DFT results

When InAl2SnSe6 (space group C2/c) is calculated with r2SCAN+rVV10, the volume per atom is 25 Å^3/atom.

When ScIrGaAl4 intermetallic (space group P4/mmm, No. 123) is calculated with r2SCAN, the resistivity–mean free path product along the worst axis is 29.0 ×10⁻¹⁶ Ω m².

We ran r2SCAN+rVV10 on BrInPbS2 (space group P21/m, No. 11) and found that its volume per atom is 28 Å^3/atom.

When pyridine iodine monochloride (C5H5NICl) (space group P-1, No. 2) is calculated with r2SCAN+rVV10, the E_form is -0.1 eV per atom.

When the zirconium cobalt boride Zr3Co5B2 (space group P4/mbm, No. 127) is calculated with r2SCAN, the E_form is -0.4 eV per atom.

When V2IrPd intermetallic (space group Pmmn, No. 59) is calculated with r2SCAN, the electronic DOS at the Fermi energy is 0.67 per eV per atom.

We ran r2SCAN on La2Pt2Ag3 intermetallic (space group C2/m, No. 12) and found that its mean Bader charge on lanthanum atoms is 1.55 e, its mean Bader charge on platinum atoms is -1.19 e and its mean Bader charge on silver atoms is -0.24 e.

When C16H17NO4SZn (space group P21, No. 4) is calculated with r2SCAN+rVV10 shifted to the HSE06 gap, the zero-frequency electronic refractive index is 1.80, the high-frequency relative permittivity is 3.24, the refractive index n (λ = 589 nm) is 1.88, the long-wavelength birefringence is 0.292, the Δn(589 nm) is 0.359 and the Abbe number V_d is 10.